Computed values

Formula; System; Method; Remark; ΔE_rxn (separated reactants → separated products) [eV]
SiO2/Si(001) (model 3); Si dangling bond (backed by three Si, a centre of the Pb family) near the interface, 0.9 Å into the Si from interface 1, total charge 0, reaction: Si• + H2 → Si-H + H; DFT (r2SCAN); "one path at one site in one model; the same calculation in HSE06 missed its lab check"; 1.22
•Ge≡Ge3 defect near the GeO2/Ge(110) interface; 0.9 Å into the Ge from interface 1, total charge 0, reaction: Ge• + H2 → Ge-H + H; DFT (r2SCAN); "one path at one site in one model; may include a change elsewhere in the stack; not checked against measurements"; 1.54
Ga DB backed by three As atoms near the In0.5Ga0.5As(110)/Al2O3 interface; 0.8 Å into the In0.5Ga0.5As from interface 2, the lower (110) face of In0.5Ga0.5As against Al2O3, total charge 0, reaction: Ga• + HF → Ga-F + H; LC-ωPBE; "one path at one site in one model; not checked against measurements"; 0.35
a Ge dangling bond (backed by three Ge) near the interface of HfO2 on Ge(001); 0.7 Å into the Ge from interface 2, the lower (001) face of Ge against HfO2, total charge 0, reaction: Ge• + HCl → Ge-Cl + H; hybrid DFT (HSE06); "one path at one site in one model; an end point may not be fully relaxed; not checked against measurements"; 0.98
N dangling bond (backed by three Ga) near the interface of Si3N4 on the polar faces of GaN; 0.8 Å into the GaN from interface 2, the N face, (000-1), of GaN against Si3N4, total charge 0, reaction: N• + H2 → N-H + H; DFT (r2SCAN); "one path at one site in one model; not checked against measurements"; -0.16
Si dangling bond (backed by one Ge, one O and one Si) near the interface of HfO2/SiO2 on Si0.5Ge0.5(001) strained to Si; 0.4 Å into the Si0.5Ge0.5 from interface 4, the lower (001) face of Si0.5Ge0.5 against SiO2, total charge 0, reaction: Si• + HF → Si-F + H; HISS; "one path at one site in one model; not checked against measurements"; -0.41
a Ge dangling bond (backed by two Si and one Ge) near the interface of SiO2 on relaxed Si0.75Ge0.25(001); 0.9 Å into the Si0.75Ge0.25 from interface 1, total charge 0, reaction: Ge• + HCl → Ge-Cl + H; DFT (r2SCAN); "one path at one site in one model; an end point may not be fully relaxed; not checked against measurements"; 1.16
Si_2O≡Si dangling bond near the Si(001)/Al2O3 interface; 0.6 Å into the Si from interface 1, the upper (001) face of Si against Al2O3, total charge 0, reaction: Si• + H2 → Si-H + H; r2SCAN+rVV10; "one path at one site in one model; may include a change elsewhere in the stack; the same calculation in HSE06 missed its lab check"; 1.21